Calculated properties

* SnSSe [C2/c, #15]: HISS calculated minimum direct band gap 2.220 eV
* InAl₂P₂As (10-10) [P6₃mc, #186], t_film = 10.4 Å: HISS calculated minimum direct band gap 1.928 eV
* Ba₄Bi₂O (1 0 0) [I4mm, #107], t_film = 5.2 Å: HISS (remark: doubtful: the cells may differ in a second way, such as a distortion that only some of them made, so their differences needn't come from the stated change) calculated minimum direct band gap 1.003 eV
* In₃GaAlSb₅ (1 0 0) [Imm2, #44], t_film = 6.8 Å: HSE06 calculated minimum direct band gap 0.871 eV
* KCd₂F₅ (1 0 0) [Immm, #71], t_film = 8.7 Å: HSE06 calculated minimum direct band gap 5.276 eV
* Ca₂MoO₅ (1 0 0) [C2, #5], t_film = 8.6 Å: HSEsol calculated minimum direct band gap 4.332 eV
* Cd₂HgZn₂Se₅ (11-20) [R3m, #160], t_film = 8.3 Å: HISS calculated minimum direct band gap 2.454 eV
* Ti₂Pt₂GaSb [I-42d, #122]: HSE12s calculated minimum direct band gap 1.247 eV
* cesium lead tribromide (CsPbBr₃) [Cmcm, #63], (1 0 0) surface plane, t_film = 6.7 Å: HSE06 calculated minimum direct band gap 2.357 eV
* RbLiSnCl₆ (11-20) [P312, #149], t_film = 9.7 Å: PBEsol+D3(BJ) calculated minimum direct band gap 1.039 eV
* ZrSnO₄ (1 1 0) [C2/c, #15], t_film = 9.2 Å: HISS calculated minimum direct band gap 5.279 eV
* beta-CsBiS2 [P21/c], (001) surface, 3.6 Å film: HSE12s calculated minimum direct band gap 2.887 eV; vs measured: bulk CsBiS2 (β, CsSbS2 type, P21/c): band gap = 1.43 eV
* Cs₂SrZn₂S₄ [C2/m, #12]: r²SCAN calculated minimum direct band gap 2.864 eV
* TiMnRhGe [F-43m, #216]: PBEsol+SOC calculated minimum direct band gap 0.190 eV
* HfZrSe₂Te₂ [Pm, #6], 2D sheet, 4L: HSE06+D3(BJ) calculated minimum direct band gap 0.341 eV
* arsenopyrite-type FeAsTe (0 1 0), t_film = 9.1 Å: N12-SX calculated minimum direct band gap 1.148 eV
* CaAuBiSe3 [P21/m], (100) surface, 15.1 Å film: SCAN+rVV10 calculated minimum direct band gap 0.524 eV
* MgBi₂F₁₂ [P-1, #2], 2D sheet, 2L: r2SCAN+D3(BJ) calculated minimum direct band gap 3.316 eV
* gallium(III) phosphide (GaP) [R-3m, #166]: HSE06 calculated minimum direct band gap 1.980 eV; vs measured: GaP (F-43m): smallest direct gap = 2.74 eV
* AlNbO4 [I41md], (110) surface, 9.1 Å film: HSE06 calculated minimum direct band gap 4.219 eV
* RaAgSF (1 0 0) [P4/nmm, #129], t_film = 8.6 Å: HISS+SOC calculated minimum direct band gap 2.810 eV
* K2HgSnSe4 [I-42m]: LAK calculated minimum direct band gap 2.255 eV
* Ba₂PN₃ (1 1 0) [Cmcm, #63], t_film = 10.9 Å: HSE06 calculated minimum direct band gap 1.683 eV
* Bi2Sb4S4Te5 [Cm]: HSE12+SOC (remark: doubtful: the gap is so narrow that the bands may be crossed or inverted) calculated minimum direct band gap 0.080 eV
* InSe₂ [C2/m, #12]: HSE06+D3 calculated minimum direct band gap 1.376 eV
* SrCuInS₃ [P2₁/m, #11]: PBEsol+U calculated minimum direct band gap 0.829 eV
* Hf₃S₂Se₂Te₂ [C2, #5]: HSE06+D3 calculated minimum direct band gap 1.542 eV
* Sr₂Ca₂Bi₂S (1 0 0) [I4/mmm, #139], t_film = 12.9 Å: HSE12 calculated minimum direct band gap 0.435 eV
* SnSe2 [R-3m], sheet, 1 layer: rVV10 calculated minimum direct band gap 0.955 eV; vs measured: bulk SnSe2 (CdI2 type (C6), P-3m1): smallest direct gap = 1.62 eV (direct transition, optical absorption)
* HgIn2PbCl4 [C2/m], (010) surface, 8.7 Å film: PBEsol calculated minimum direct band gap 1.755 eV
* K₂NaIrH₆ (1 1 0) [Fm-3m, #225], t_film = 8.5 Å: HSE06 calculated minimum direct band gap 3.060 eV
* ruthenium diselenide (RuSe₂) [Pa-3, #205], (0 0 1) surface plane, t_film = 12.0 Å: AM05 calculated minimum direct band gap 0.620 eV